Calculations on an O atom (bonded to 1 In and 2 Zn; to 1 In and 3 Zn without the defect; 3.24 Å from the defect) at an O vacancy (charge +2; the missing O was bonded to 2 Ga and 1 Zn; nearest metals Zn at 1.6 Å, Ga at 2.3 Å, Ga at 2.3 Å, Ga at 2.6 Å and Ga at 3.2 Å) in amorphous InGaZnO₄ (a-InGaZnO₄) with r2SCAN (remark: such values missed their lab check; a learned potential made the glass) yield a quadrupole coupling C_Q of ¹⁷O of 4.54 MHz and a field-gradient asymmetry η of 0.56.